First-principles data

At the PBEsol + defect scattering theory level, W(Si) in TiSi2 (titanium disilicide) in Fddd, #70 (axes labelled so that c > b > a) (remark: not checked against measurements) shows a Δρ0,avg/c in the dilute limit of 28.1 μΩ cm per at.%. At the r2SCAN meta-GGA level, La-Nb co-doped m-HfO2 (P21/c), 6.25 cat% La and 6.25 cat% Nb (on a (001) polar-phase template at -2% epitaxial strain, in its own energetically favored orientation, one Hf28La2Nb2O64 quasirandom configuration) (remark: not checked against measurements) shows a theoretical E_gap (counting any defect levels) of 3.47 eV. According to LDA on r2SCAN geometries, the inclusion of four cubically stacked layers on (0001) in Si in P63/mmc (both faces together) (remark: not checked against measurements) has a fault energy per unit area of -112 mJ/m². According to rev-vdW-DF2//r2SCAN+rVV10, the reaction Hf* + F* + HI(g) → HfI* + HF(g) at a top Hf atom (originally bonded to already come out onto the surface, 6.3 Å from its site, and has 6 F) on F-covered monoclinic HfO2(-111), 18.3 F atoms/nm² (rebuilt surface structure, A_cell = 1.31 nm²) (remark: not checked against measurements; the surface has many rebuilt forms, and lower ones may exist; the surface is metastable, as it has a lower form) has a reaction energy of ligand uptake of 0.47 eV. According to ωB97M-V/SMD//B3LYP-D4 with no outer waters, the aqueous species Ga(HO2)(OH)(H2O)4⁺ (octahedral, singlet, ligand bound by 1 O, protonated at O; ligand, in any protonation state: peroxide) has an IAO charge on Ga of 1.33 e, a q_IAO(HO2 ligand) of -0.56 e, a ⟨q_IAO⟩ of the H₂O ligands of 0.20 e, a net IAO charge on coordinated hydroxide of -0.56 e and a most positive IAO partial charge among the hydrogen atoms of 0.444 e. According to DFT (PBEsol), Ni2Ga3 intermetallic in P-3m1, #164 (at the r2SCAN equilibrium geometry) has a G/A (ballistic) across (0001) of 0.476 ×10¹⁵ S/m², a G/A (ballistic) across (10-10) of 0.626 ×10¹⁵ S/m², a G/A (ballistic) across (11-20) of 0.613 ×10¹⁵ S/m² and a G/A (ballistic) across (10-11) of 0.596 ×10¹⁵ S/m². According to r2SCAN meta-GGA, InGaZnO4 in the R3m structure with 25% Y occupancy of the In positions (dopant density 3.1×10²¹ cm⁻³) (crystal with separate Ga and Zn layers, neutral dopants in a periodic supercell, undoped r2SCAN lattice parameters, without SOC) (remark: the same calculation in HSE06 missed its lab check) has a theoretical change in the gap between the host-like VBM and CBM on doping of 0.319 eV. At the scalar-relativistic LDA level, the isolated neutral B–Hf diatomic system (lowest electronic state obtained, classical binary collision, repulsive part of the potential only, energy in the centre-of-mass frame) (remark: not checked against measurements) shows a transport cross section at 100 eV of 2.44 Å², a transport cross section at 300 eV of 1.44 Å², a transport cross section at 1000 eV of 0.695 Å² and a transport cross section at 3000 eV of 0.318 Å². At the RPBE//rev-vdW-DF2 level, C2H5 adsorbed on Si-terminated Mo3Si(110) (remark: the same calculation in rev-vdW-DF2 missed its lab check) shows a formation energy relative to CH4(g) and H2(g) of 1.37 eV. According to LC-ωPBE-D3(BJ)/SMD//B3LYP-D4, the aqueous oxidation of the Si-C bond of SiF3-CH3 (a cluster model of a low-k organosilicate) by H2SO5 (3 further explicit waters, etchant at 1 mol/L, its parts already together, an alternative to the lowest path found, one-step oxidation) (remark: this method missed its lab check) has an activation free energy at 25 °C (largest rise from the reactants or any earlier minimum) of 189.6 kJ/mol. At the DFT-LDA level, NaCl-type MgO with 1 Ba substituted for Mg per 16 formula units (stress-free, space group Im-3m, pseudocubic axes a ≤ b ≤ c, single domain at 0 K and fixed strain) (remark: not checked against measurements; r2SCAN+rVV10 misses the rise in permittivity seen in real (Be,Mg)O films) shows an εr along c between E = −1 and +1 MV/cm of 19.9, a field-induced polarization at 1 MV/cm along the c axis of 1.67 μC/cm2 and a Wst (1 MV/cm, E ∥ c) of 0.84 J/cm³. At the ωB97M-V//ωB97X-D3(BJ) level, the gas-phase dissociation GeCl2(OiPr) → GeCl2 + OiPr (remark: not checked against measurements) shows a bond strength (BDE, 0 K) of 1.70 eV. According to PBE0-D3(BJ)//ωB97X-D3(BJ), gaseous ZnCl2(thf) (name: dichloro(tetrahydrofuran)zinc) (remark: not checked against measurements) has a first vertical ionization energy of 10.18 eV, an adiabatic ionisation energy of 9.62 eV, an adiabatic EA of 0.60 eV and a vertical detachment energy of the anion of 2.00 eV. According to DD-RSH-CAM, Pt(i) in 4H-silicon carbide (remark: a lower state may be missing; spin-orbit coupling matters here, and is left out; less sure for a partly filled d or f shell; this method missed its lab check) has a transition level ε(+2/+1) measured from the VBM of 0.82 eV, a transition level ε(+2/+1) measured down from the CBM of 2.52 eV, a transition level ε(+1/0) measured from the VBM of 1.13 eV and a transition level ε(+1/0) measured down from the CBM of 2.21 eV. At the r2SCAN+rVV10 level, the etch step (*O)3SiF + H2(g) → (*O)2SiHF + *OH (H2 breaking the Si-O back bond) on α-cristobalite SiO2(101) slab terminated by 4.9 single Si–OH groups per nm² of surface (1.63 nm² surface cell) (remark: not checked against measurements) shows an adsorption energy E_ads before reaction (negative = exothermic) of -0.07 eV, an E(product) − E(separated reactants) of 1.42 eV and a relative energy of the product at the best site found (separated reactants as zero) of 0.99 eV. At the DFT-LDA level, RP Sr2HfO4 ((001) film, 0% epitaxial strain, P42/ncm phase, ideal RP cell axes, a ≤ b) (remark: not checked against measurements) shows a length of lattice vector a of 4.077 Å, a lattice constant b of 4.077 Å, a c-axis lattice constant of 12.314 Å, a volume per f.u. of 102.35 Å³ and an average cation–anion–cation bond angle between linked octahedra of 169.8 degrees.